First-principles data

r2SCAN gives BaSrYSbO₆ in No. 216 a powder SHG coefficient of 0.18 pm/V, a largest second-harmonic generation d coefficient for all-parallel polarisations of 0.24 pm/V, a refractive index of 1.953 and a nonlinear optical Miller delta δM of 0.008 pm/V. r2SCAN gives Li3PS4 in Pmn21 a powder SHG coefficient of 3.95 pm/V, a largest second-harmonic generation d coefficient for all-parallel polarisations of 5.86 pm/V and a nonlinear optical Miller delta δM of 0.168 pm/V.